First-principles data

Calculations on Hf on Si's site in 4H-SiC (P63mc) (4H polytype, quasi-cubic (k) Si site, neutral, 1e20 defects/cm³) with r2SCAN + T-matrix and Boltzmann transport (remark: this method missed its lab check) yield an average phonon-defect scattering rate at 2 THz of 5.2 ns⁻¹, an average phonon-defect scattering rate at 3 THz of 270 ns⁻¹, an average phonon-defect scattering rate at 4 THz of 540 ns⁻¹, an average phonon-defect scattering rate at 6 THz of 83 ns⁻¹, an average phonon-defect scattering rate at 8 THz of 77 ns⁻¹ and an average phonon-defect scattering rate at 12 THz of 75 ns⁻¹.

Calculations on C on Ga's site in alpha-Ga2O3 (R-3c) (charge +1, C relaxed off the site, no free-carrier scattering, 1e20 defects/cm³) with PBEsol (partly with r2SCAN force constants) + T-matrix and Boltzmann transport (remark: the same calculation in r2SCAN missed its lab check on dopants that give free carriers; the defect's scattering is probably a little low) yield an average phonon-defect scattering rate at 1.5 THz of 6.8 ns⁻¹, an average phonon-defect scattering rate at 2 THz of 21 ns⁻¹, an average phonon-defect scattering rate at 3 THz of 110 ns⁻¹, an average phonon-defect scattering rate at 4 THz of 130 ns⁻¹, an average phonon-defect scattering rate at 6 THz of 140 ns⁻¹ and an average phonon-defect scattering rate at 8 THz of 170 ns⁻¹.